Ta2MoFe (P4/mmm) by DFT (LDA) => calculated band gap 0.00 eV